SeTeV, atomically thin sheet, in-plane strain: -1%, biaxial
functional: DFT-PBE
average distance from each atom to its closest neighbor: 2.567 Å
geometric thickness (center to center of the outermost atoms): 3.558 Å
shortest V–neighbor distance in the first coordination shell: 2.496 Å
largest V–ligand distance in the first coordination shell: 2.708 Å